1. the gas-phase silylation BBr3 + Si2Cl6 → BBr2SiCl3 + SiBrCl3: PBE0-D3(BJ)//ωB97X-D3(BJ) (remark: not checked against measurements) enthalpy of activation at 298 K (singlet pathway, from separated reactants) 217.7 kJ mol⁻¹
2. the reaction HCHO* → HCO* + H* on Mo(110) precovered with 8.9 Cl per nm², 1.12 nm² cell: rev-vdW-DF2 (remark: this method missed its lab check on clean surfaces' barriers; the layer rearranges into a higher form than its reference, and a lower one may exist) barrier height from the adsorbed reactant to the transition state 0.59 eV, activation barrier for the back reaction starting from separately adsorbed products 0.75 eV, transition-state energy relative to that on the clean surface, both referenced to the gas phase 1.89 eV
3. ferroelectric orthorhombic hafnium dioxide, substitutional N impurity at the O site (N_O), O site with Hf coordination number 3 and average bond distance 2.10 Å, supercell moment 0 μB for charge +3, 1 μB for charge +2: HSE06 (remark: it has rearranged away from the named sites; a lower electronic state was found; the carrier changes its orbital on the way; one vibration describes it poorly; from an extrapolated curve; such barriers missed their lab check, and real ones can be far lower) classical electron capture barrier at charge +3 from the configuration coordinate diagram 0.00 eV
4. 4H-silicon carbide, O–Mg defect pair (O_C–Mg_Si), 4H polytype, charge -1, Cs symmetry, local vibrational mode: the only one, in a phonon gap: r²SCAN kinetic energy distribution (KED) fraction for the O atom in the defect 0.62, greater of the fractional contributions to the mode kinetic energy from the 2 Si neighbours 1.75 Å away from the O of the defect 0.13, kinetic energy fraction of the mode localized on the smaller contributor of the 2 Si neighbors at 1.75 Å from the defect O 0.11, angle of the mode eigenvector to the crystallographic c axis at the defect's oxygen atom 90 deg
5. CH3 on Rh(211) at an initial Cp coverage of 1.7 nm⁻², 1.78 nm² surface supercell: r2SCAN+rVV10//rev-vdW-DF2 (remark: the same calculation in rev-vdW-DF2 missed its lab check on clean surfaces; the search may have missed a lower arrangement of the layer; the slab's lower magnetic state isn't used; the clean surface's cell may differ in width) change in adsorption energy relative to the clean surface (positive = weaker binding) 0.04 eV
6. aluminum nitride, vacancy–Sc defect pair (Vac_Al–Sc_Al), defect charge -1, total spin 1, approximate point group Cs: r2SCAN on HSE06 geometries sum of Al atomic spin populations 0.00 electrons, sum of N atomic spin populations 1.99 electrons, sum of Sc atomic spin populations 0.01 electrons
7. SiMe4 adsorbed on bare rutile SnO2(110), coverage 0.78 per nm², intact: r2SCAN+rVV10 slab deformation energy 0.11 eV, adsorbate deformation energy 0.18 eV, interaction energy of the strained adsorbate and surface in the distortion/interaction analysis -1.46 eV, nonlocal correlation contribution to the adsorption energy (dispersion) -0.46 eV
8. α-Al2O3 [R-3c], Zn on Al's site next to a vacancy of Al, charge -1, spin 3/2, about C1 symmetry, nucleus: Zn with 6 O at 1.93 to 2.18 Å, part of the defect, 4.69 Å from the atom with the most spin: r2SCAN on HSE06 geometries (remark: the ground state is unsure) eQV_zz/h (⁶⁷Zn) 20.4 MHz, atomic spin population (Voronoi partitioning) 0.061 electrons